DFT results

| formula | symmetry | system | functional | remark | result |
|---|---|---|---|---|---|
| N₂O on Ir(111) at an initial Cp coverage of 1.9 nm⁻² | - | slab area 1.61 × 10⁻¹⁴ cm² per cell | optB88-vdW//rev-vdW-DF2 | the same calculation in rev-vdW-DF2 missed its lab check on clean surfaces; the layer rearranges into a lower form than its reference | adsorbate binding energy (negative = attractive) -0.89 eV |
| HfO2 | Pca21 | Ti on Hf's site, charge +1, spin 1/2, about C1 symmetry, nucleus: Hf with 7 O at 2.09 to 2.23 Å, 2.13 Å from the atom with the most spin | HSE06 | hardly checked against measurements for such a metal; a lower, rearranged state exists; the electron may be partly the host's own; the isotropic part lacks core polarization | ¹⁷⁷Hf principal hyperfine coupling constant (smallest in magnitude) -16.0 MHz; intermediate-magnitude principal value of the ¹⁷⁷Hf hyperfine tensor -16.2 MHz; hafnium-177 hyperfine interaction tensor eigenvalue farthest from zero -17.7 MHz |
| α-cristobalite SiO2(101) with 2.4 OSiMe3 and 2.4 OH per nm² | - | C atom (in a molecule with no bond to the surface; bonded to 2 H and 2 C) of intact adsorbed (3-aminopropyl)triethoxysilane, coverage 0.61 per nm² | r2SCAN ΔSCF on r2SCAN+rVV10 geometries | its lab check passed, but had no case like this; one of several forms of this termination | BE(C 1s) relative to E_vac of the surface prior to adsorption (single-line experimental calibration) 289.70 eV |
| amorphous Al₂O₃ with 7.2 OH groups/nm² | - | O atom (bonded to C and Si; accepting an H bond from O) of intact adsorbed SiPh(OMe)3, adsorbed at a surface density of 0.45 × 10¹⁴ per cm² | r2SCAN ΔSCF on r2SCAN+rVV10 geometries | its lab check passed, but had no case like this; one small patch, and a learned potential made the glass; the surface is metastable, as it has a lower form | BE(O 1s) relative to E_vac of the surface prior to adsorption (single-line experimental calibration) 538.24 eV; binding energy offset of the oxygen 1s photoemission peak from the substrate's own peak 2.21 eV; O 1s core-level shift excluding final-state screening, relative to the same line of the substrate 1.72 eV; final-state contribution to the O 1s core-level shift relative to the substrate peak 0.49 eV |
| hydroxylated monoclinic ZrO2(-111), with 4.5 bridging OH per nm² | - | C atom (bonded to 2 C and F) of intact adsorbed hexafluorobutadiene, coverage 0.75 per nm² | r2SCAN ΔSCF on r2SCAN+rVV10 geometries | not checked against measurements | C 1s core-level shift (CLS) vs. C bonded to 2 C and F in gas-phase C₄F₆ -2.38 eV; initial-state part of the C 1s shift (relative to C bonded to 2 C and F in gaseous C4F6) -1.04 eV; final-state (screening) part of the C 1s shift (relative to C bonded to 2 C and F in gaseous C4F6) -1.34 eV |
| amorphous Ga-Zn-O with Ga:Zn = 1:1 | - | O atom (bonded to 1 Ga and 3 Zn; 2.99 Å from the defect) at interstitial H (charge -1; as H on metal; nearest metals Zn at 1.6 Å, Zn at 1.8 Å, Ga at 2.9 Å, Zn at 3.2 Å and Zn at 3.3 Å) | LAK on r2SCAN geometries | such values missed their lab check; a learned potential made the glass; usually not the lowest form at this charge | nuclear quadrupole coupling constant C_Q of ¹⁷O 1.53 MHz |
| gas-phase abstraction Ti(N(CH3)2)3Cp + CH3 → Ti(CH3NCH2)(N(CH3)2)2Cp + CH4 | - | - | ωB97M-V//ωB97X-D3(BJ) | this method missed its lab check on transition metals' reaction enthalpies | enthalpy change from reactants to products at 298 K -119.9 kJ/mol; ΔG_rxn (100 °C, 1 bar) -118.9 kJ/mol; ΔG_rxn (200 °C, 1 bar) -118.2 kJ/mol; ΔG_rxn (300 °C, 1 bar) -117.3 kJ/mol; ΔG_rxn (400 °C, 1 bar) -116.3 kJ/mol |
| GaP | - | Cd_Ga-Zn_Ga, charge -1, spin 1/2, about Cs symmetry, nucleus: Zn with 4 P at 2.34 to 2.39 Å, part of the defect, 2.36 Å from the atom with the most spin | HSE06 | the isotropic part lacks core polarization | ⁶⁷Zn isotropic hyperfine interaction A_iso -16.6 MHz; axial hyperfine parameter b(⁶⁷Zn) (where A∥ = a + 2b) 3.04 MHz |
| CuAu-ordered GaAlAs₂ | - | Niᵢ center, chemically ordered alloy | r2SCAN | - | nearest-neighbour distance d_NN of Ni (neighbour: As), charge +1 2.32 Å |
| bare GaAs(110) | - | surface As atom (bonded to 3 Ga, and to Sn of the adsorbate; 0.4 Å below the adsorbate-free surface's top heavy atom) beside intact adsorbed Sn(NMe2)4, coverage 0.74 per nm² | r2SCAN ΔSCF on r2SCAN+rVV10 geometries | its lab check passed, but had no case like this; partly dissociated, with a bond stretched by over 18%; its calibration, in a metal, may not carry over | BE(As 3d5/2) relative to E_vac of the surface prior to adsorption (single-line experimental calibration) 45.63 eV |
| AlN | - | Zn_Al-Zn_Al, charge 0, spin 1, about Cs symmetry, nucleus: Al with 4 N at 1.87 to 1.90 Å, 4.38 Å from the atom with the most spin, mean of 2 alike | DD-PBE0 on HSE06 geometries | sensitive to the k-mesh | e²qQ/h of ²⁷Al 4.84 MHz; local spin population from Voronoi analysis -0.002 electrons |
| otherwise H-terminated Si(110) | - | band of the Ge-Si stretch of SiH2 bonded to Cl and Ge (one mode per cell) at the reacting site after the step SiH2Cl2(g) → SiH2Cl* + Cl* (at two bonded surface atoms (bare Si and bare Ge)), computational cell 1.3 nm² in area | PBEsol | the product may have lower forms; less sure, as it couples to atoms that were held | harmonic vibrational frequency 320 cm⁻¹ |